gallium(III) arsenide (space group #216), Au on Ga's site at the As core of the Lomer edge dislocation, Burgers vector 1/2⟨110⟩, line along ⟨110⟩, glide plane (001), core structure: 5/7 ring, one defect per 16.0 Å of line / HSE06 on r2SCAN geometries (remark: the same calculation in r2SCAN missed its lab check in Si; includes the potential of a charged line, which depends on the cell; the crystal between the cell's cores is strongly sheared) / defect–dislocation interaction energy, attraction counted as positive, Fermi energy 0.28 eV above the valence band edge 1.31 eV / defect–dislocation interaction energy, attraction counted as positive, Fermi energy 0.69 eV above the valence band edge 1.80 eV
Ta (space group Im-3m), Ir on Ta's site at the 1/2⟨111⟩ 71° mixed dislocation, Burgers vector 1/2⟨111⟩, line along ⟨111⟩, glide plane (110), one defect per 8.5 Å of line / RPBE on PBEsol geometries (remark: the same calculation in r2SCAN missed its lab check) / binding energy to the dislocation (positive = attractive) 0.33 eV